[GGA-PBEsol] cubic Cu in #225, Ru on Cu's site at the 1/2⟨110⟩ 60° dislocation, slip vector 1/2⟨110⟩ on (111), line sense along ⟨110⟩, one defect per 7.6 Å of dislocation length (remark: the same calculation in r2SCAN missed its lab check): binding energy to the dislocation (positive = attractive) = 0.08 eV
[r2SCAN on RPBE geometries] hexagonal Co in #194, Ni on Co's site at the basal ⟨a⟩ edge dislocation, dislocation with 1/3⟨11-20⟩ Burgers vector on the (0001) slip plane, line parallel to ⟨1-100⟩, supercell length 8.7 Å per defect along the line (remark: this method missed its lab check in other metals; only the best place tried, as it's hardly bound or is repelled; this method wrongly puts fcc cobalt below hcp): binding energy to the dislocation (positive = attractive) = -0.01 eV